DFT results

Within r2SCAN+rVV10, lone aluminum atom on a free-standing one-layer 1H-MoS2 membrane with one vacant S column (two S atoms missing) (remark: this method missed its lab check) is found to have an adsorption energy at the most stable site, relative to the isolated atom (positive = bound) of 2.60 eV, an energy of the transition state for crossing the sheet, with the free atom as zero of -0.10 eV, an E_f at the lowest-energy site (μ_Al = bulk Al) of 1.14 eV, a transition-state energy of through-layer migration, bulk aluminum as reference of 3.63 eV, an energy of the most strongly bound site measured from the adatom state on the pristine sheet of -1.02 eV and a transition-state energy of through-layer migration, adatom on the pristine layer as reference of 1.47 eV. A Ga atom (neighbours O at 1.85, 1.87 and 1.88 Å; nearest metal In at 3.25 Å; 1.88 Å from the defect) with the most spin in its sphere at an O vacancy (charge +1; the missing O was bonded to 2 In and 1 Ga; nearest metals Ga at 1.9 Å, In at 2.2 Å, In at 2.6 Å, In at 3.5 Å and In at 3.7 Å) in amorphous In-Ga-Zn oxide (In:Ga:Zn = 3:1:1) was studied in HSE06 on r2SCAN geometries (remark: a learned potential made the glass; it may ionize in a larger cell; this form is never the stable one in HSE06), where its s-like net spin within the atom's PAW radius equals 0.125 electrons, its p-orbital spin population in the atom's PAW sphere equals 0.080 electrons and its d component of the site-projected spin magnetisation (PAW sphere) equals 0.006 electrons. Within r²SCAN, Pt at the Hf position (Pt_Hf) in ordered Hf0.5Zr0.5O2 in Pc, No. 7 (μ_tot(q = -3) = 1 μB, μ_tot(q = -4) = 0 μB) (remark: it has rearranged away from the named sites; one charge is never the lowest (negative U)) is found to have a generalized coordinate change ΔQ, charge states -3/-4 of 13.15 amu^½ Å and a max. atomic displacement, -3/-4 of 0.85 Å. Within rev-vdW-DF2, Ti-doped Pd(111) (one substitutional dopant, site 4.5 Å below the surface) (remark: this method missed its lab check on pure metals) is found to have a formation energy of substitutional Ti on the Pd site (referenced to the elemental solids) of -3.38 eV. An N atom (in C4H12N2Ti; bonded to 2 C and Ti) of the adsorbed product of the step Ti(NMe2)3* → Ti(NMe2)2* + NMe2* (earlier: Ti(NMe2)4 dissociates at its bond to NMe2) on bare Ru(0001) slab (coverage = 0.99/nm2) was studied in r2SCAN ΔSCF on r2SCAN+rVV10 geometries (remark: its lab check passed, but had no case like this; the product may have lower forms; the hole is probably overscreened in this small cell), where its BE(N 1s) relative to the Fermi edge with single-line experimental calibration equals 397.73 eV. Within r²SCAN, the 12 O atoms (those within 4 Å of the defect) at an O vacancy (charge +2; the missing O was bonded to 1 In, 1 Ga and 2 Zn; nearest metals Zn at 2.0 Å, Zn at 2.3 Å, In at 2.6 Å, Ga at 2.6 Å and In at 3.3 Å) in a-InGaZnO (In:Ga:Zn = 3:1:2) (remark: not checked against measurements; a learned potential made the glass; without the cell's charged background, about 0.2 eV higher per unit of positive charge) is found to have an average initial-state O 1s core-level binding energy shift relative to the same atoms in the defect-free structure of 0.10 eV. Lu5Pt3 in P6_3/mcm, No. 193 (DFT-r2SCAN optimised crystal structure) was studied in PBEsol, where its ballistic conductance per unit area across the (0001) plane equals 0.500 ×10¹⁵ S/m², its ballistic conductance per unit area across the (10-10) plane equals 0.323 ×10¹⁵ S/m², its ballistic conductance per unit area across the (11-20) plane equals 0.324 ×10¹⁵ S/m² and its ballistic conductance per unit area across the (10-11) plane equals 0.444 ×10¹⁵ S/m². Within PBEsol, interstitial Co in CoSi2 in Fm-3m (remark: not checked against measurements) is found to have an effective energy of formation of the defect at 300 °C, stoichiometric crystal of 0.59 eV. Within PBEsol, randomly placed interstitial C atoms in NiSi in Pnma (6.2 per 100 lattice sites, begun on the site that a learned potential chose) (remark: the interstitials may not be on their most stable site; many defects may have changed form on relaxing; a cell changed shape, which a film might not allow) is found to have a ρ_calc of 5.93 g/cm^3 and a relative volume difference from the pristine crystal with the same number of sites (uncertain by 0.5 percentage points or more) of 4.4 %. Within HSE06 band edges on the r2SCAN+rVV10 line-up, the short-circuited TiB2(0001)/Pca2_1-HfO2(001)/TiB2(0001) heterostructure with each electrode terminated by its B plane (thickness 8 cation planes, AlB2-structured TiB2 strained in plane to the ferroelectric, atomically sharp interfaces, monodomain, polarization with respect to the cubic fluorite phase) (remark: this method missed its lab check) is found to have a conduction-band offset from the electrode Fermi level (P away from the interface) of 2.88 eV, an electron Schottky barrier height with polarization pointing toward the interface of 3.39 eV, a φBp at the interface where P points from the electrode into the film of 3.35 eV and a hole Schottky barrier height with polarization pointing toward the interface of 2.85 eV. Within DD-PBE0 + transition-state theory with r2SCAN prefactors, interstitial H in a-InGaZnO4 at a reduced density of 4.75 g/cm³ (number of atoms: 168, sample index: 6) (remark: a learned potential made the glass; the activation energy is too high, to judge by measurements) is found to have a log10(D [cm²/s]) (q = +1, T = 100 °C) of -21.9, a log10(D [cm²/s]) (q = +1, T = 200 °C) of -17.7, a log10(D [cm²/s]) (q = +1, T = 300 °C) of -14.9 and a log10(D [cm²/s]) (q = +1, T = 400 °C) of -12.9. Within PBEsol, the L1_2 Al3Sc(111)/C/L1_2 Al3Sc(111) junction with 8.1 C atoms/nm² (stacking from bottom to top, close-packed rows parallel, leads aligned) (remark: the same calculation in r2SCAN missed its lab check; an idealized interface; a lower structure may exist) is found to have a smallest work of separation among the possible fracture planes of 2.43 J m⁻². the gas-phase dissociative electron attachment e⁻ + Ir(dmae) → Ir + dmae⁻ (dmae: 2-dimethylaminoethoxo) was studied in r2SCAN-D4//ωB97X-D3(BJ) (remark: not checked against measurements), where its thermodynamic threshold (T = 0 K) equals 1.74 eV. Y in an interstitial position (Y_i) in diamond cubic silicon (charge +1, spin 1, about C3v symmetry, nucleus: Si with 4 Si at 2.33 to 2.50 Å and 1 Y at 2.87 Å, 2.87 Å from the atom with the most spin, mean of 3 alike) was studied in PBEsol on HSE06 geometries (remark: the ground state is unsure; the isotropic part lacks core polarization), where its A_iso(²⁹Si) equals -1.70 MHz and its ²⁹Si dipolar hyperfine coupling T (A∥ = a_iso + 2T) equals -3.90 MHz. the P21/c monoclinic phase of ZrO2 with Yb dopants at 18.8% of cation sites and charge-neutralizing O vacancies at 4.69% of sites (fully relaxed, single Zr26Yb6O61 SQS) was studied in r2SCAN+rVV10 (remark: not checked against measurements; the monoclinic phase is strongly distorted), where its shortest pseudocubic lattice parameter equals 5.189 Å, its intermediate pseudocubic lattice parameter equals 5.191 Å and its largest pseudocubic lattice parameter equals 5.325 Å. The recoil ejection of F from the surface of fluorinated monoclinic ZrO2(001), with 7.5 bridging F per nm² (momentum imparted along the outward normal to the topmost atom, F, held to the surface by 2 F-Zr bonds, 1.07 nm² surface cell at 0 K) was studied in r2SCAN molecular dynamics (remark: not checked against measurements; the fragment may still share charge with the slab where its flight was stopped), where its Eth for recoil ejection equals 8.03 eV and its threshold recoil energy / frozen-atom removal energy equals 1.14. Within RPBE, a single Ir adatom on Cu(100) under 3% of biaxial tension (remark: the same calculation in r2SCAN+rVV10 missed its lab check on metal adatoms) is found to have an E_ads (vs. isolated atom, negative = bound) of -4.406 eV. Within r²SCAN, polar orthorhombic (Pca21) Hf0.5Zr0.5O2 with Al on 6.25% of the cation sites and W on 3.12% of the cation sites (at zero stress, single quasirandom Zr15Hf14Al2WO64 supercell without domain walls, tensor axes: 1 long axis, 3 along P (P = 0 in fluorite)) (remark: not checked against measurements; uncertain, as one strain is very soft) is found to have a d33 of -3.2 pm/V, a d31 of -10.8 pm/V, a d32 of -1.3 pm/V, a d15 of -10.8 pm/V and a d24 of 9.5 pm/V. A Si atom (bonded to 2 N and 2 C) of gaseous bis(dimethylamino)dimethylsilane (SiMe2(NMe2)2) (molecule in isolation) was studied in r2SCAN+rVV10, where its interatomic distance between bonded Si and N atoms equals 1.72 Å and its interatomic distance between bonded Si and C atoms equals 1.87 Å. The reaction Si-O + NH3 → Si-NH2 + H-O of one molecule with one Si-O bond in SiCO glass without hydrogen (carbon content 9 at.%, represented by Si42C10O64) (site selected as typical, Si–O distance 1.61 Å, first shell of 4 O for the attacked Si and 2 Si for the leaving O, Si–O–Si = 129°) was studied in r2SCAN+rVV10 (remark: barely checked against measurements; the glass is a bond-switching model; probably about 0.2 eV too low, to judge by coupled cluster on molecules; the attacked bond doesn't fully break), where its relative TS energy ΔETS (w.r.t. the gas-phase reactant and guest-free glass) equals 1.68 eV and its activation energy Ea from the lowest-energy pre-reaction state at the bond equals 2.13 eV. Within LAK on r2SCAN geometries, 4H-SiC:Sn (P63mc, [Sn] = 1.3×10²¹ cm⁻³, 2.78% of C sites) (periodically repeated neutral dopants, h site coordinated by 4 Si, r2SCAN lattice constants of the pristine host, site symmetry 3m, no SOC) (remark: not checked against measurements; another form is close in energy, and other methods may prefer it) is found to have an E(lowest split CBM level, doped) − E_CBM(undoped) of -0.135 eV, a spectral weight of the lowest CBM-derived level of 81 %, an E(2nd-lowest split CBM level, doped) − E_CBM(undoped) of 0.078 eV and a spectral weight of the second-lowest CBM-derived level of 10 %. the Cu(111)/double-layer graphene coincidence interface containing Ag (one solute atom per 0.66 nm², matched at 12:13 surface cells, rotated by 16.1°, graphene strained by -1.5% and -1.5%) was studied in RPBE+D4 (remark: the same calculation in r2SCAN missed its lab check; an idealized interface, with no sites tried inside the graphene), where its Rice–Wang ΔW_sep per solute atom (solute on the graphene fracture surface, < 0 if embrittling) equals 2.52 eV. the transition state of the gas-phase protolysis Ir(C2H4)2Cp + CH3OH → Ir(C2H4)2(CH3O) + CpH (via the spin-singlet route) was studied in ωB97X-D3(BJ), where its imaginary frequency ν‡ (absolute value) equals 693 cm-1 and its Hirshfeld fragment charge (first reactant) equals 0.05 e. A Ga atom (neighbours O at 1.83, 1.86, 1.86 and 1.86 Å; nearest metal Zn at 2.87 Å; 2.44 Å from the defect) at interstitial H (charge +1; as a hydroxyl; nearest metals Ga at 2.4 Å, In at 2.5 Å, Zn at 2.8 Å, Ga at 2.9 Å and In at 3.4 Å) in amorphous In-Ga-Zn oxide (In:Ga:Zn = 2:2:1) was studied in HSE06 on r2SCAN geometries (remark: such values missed their lab check; a learned potential made the glass), where its ⁷¹Ga quadrupolar coupling constant C_Q equals -13.1 MHz and its quadrupole asymmetry parameter η equals 0.26.